t-ZrO2(101)/cubic NiAl(111); r2SCAN+rVV10 (remark: this method missed its lab check); bulk static dielectric constant of the film material along the film normal 49.9; bulk ε∞ of the film material along the surface normal 5.11
body-centered cubic Ta(110)/cubic ZrOS(110); r2SCAN+rVV10 (remark: this method failed a lab check: work of separation); work of separation 2.53 J m-2
film of orthorhombic PtSi(100) on cubic AlP(110); r2SCAN+rVV10 with HSE06 band edges (remark: this method failed a lab check: a barrier's change between two metals on one substrate); electron barrier height 0.82 eV; hole barrier height 1.44 eV
Re(0001) bonded to W-terminated CuAl2-structured W2B(001); r2SCAN+rVV10; work of separation 6.31 J m-2; min(W_sep, 2γ_metal) 6.31 J m-2; wetting angle 15 degrees; interfacial distance 2.23 Å